DFT results

compound	symmetry	case	functional	outward displacement from the bulk site (normal to the vicinal surface) [Å]	mean change in its bond lengths from the bulk [%]
RuAl	Pm3̄m	[001]-oriented step edge on the (110) face, (430) vicinal, 14.7 Å terraces, step height 1 layer, no reconstruction, 2nd-lowest-energy edge termination (PBEsol, midpoint μ), min. CN = 8 at Ru, Al deficit 0.5 atoms/period vs bulk + terraces, mean of Al sites with CN = 10 (r_cut = 3.09 Å)	GGA-PBEsol	-0.01	0.3